crystal & system & theory & remark & result \\
\hline
HCO adsorbed on Mo(110) precovered with 2.7 CH2CHCH2 per nm² & 1.12 nm² cell & optB88-vdW//rev-vdW-DF2 & the same calculation in rev-vdW-DF2 missed its lab check on clean surfaces & formation energy (against CH4(g), H2O(g) and H2(g)) 0.16 eV; change in adsorption energy from the clean surface (positive if weaker) 0.01 eV \\
nitrogen substituting for oxygen in amorphous InGaZnO$_4$ & in place of an O atom that was bonded to Ga at 1.85 and 1.86 Å and Zn at 2.11 Å, Fermi level at the bottom of the conduction band, with 1/2 N$_2$ and 1/2 O$_2$ as references & HSE06 hybrid DFT & a learned potential made the glass; not checked against measurements, and a related check on crystals missed; a single hole may be bound too weakly; one site in one model & formation energy (charge 0) 4.53 eV \\
CH$_3$NC(CH$_3$)O/Ru(0001) adsorption system & - & rev-vdW-DF2 & this method missed its lab check & formation energy (against CH4(g), NH3(g), H2O(g) and H2(g)) 1.73 eV \\